Crystal  Space group  Theory  Result
CuNi9V2  P4/mmm  r²SCAN  vanadium 3d density of states at the Fermi energy per eV per vanadium atom 0.35; nickel 3d density of states at the Fermi energy per eV per nickel atom 0.51; copper 3d density of states at the Fermi energy per eV per copper atom 0.31
Rh9VTa2  P4/mmm  r²SCAN  tantalum 5d density of states at the Fermi energy per eV per tantalum atom 0.18; vanadium 3d density of states at the Fermi energy per eV per vanadium atom 0.47; rhodium 4d density of states at the Fermi energy per eV per rhodium atom 0.48
Sc2Co3Ge5  Cmc21  r²SCAN  scandium 3d density of states at the Fermi energy per eV per scandium atom 0.41; cobalt 3d density of states at the Fermi energy per eV per cobalt atom 0.75; germanium 4s density of states at the Fermi energy per eV per germanium atom 0.026; germanium 4p density of states at the Fermi energy per eV per germanium atom 0.21
La6Co2Pd  P-31m  r2SCAN+rVV10  lanthanum 5d density of states at the Fermi energy per eV per lanthanum atom 1.12; lanthanum 4f density of states at the Fermi energy per eV per lanthanum atom 0.092; cobalt 3d density of states at the Fermi energy per eV per cobalt atom 0.25; palladium 4d density of states at the Fermi energy per eV per palladium atom 0.055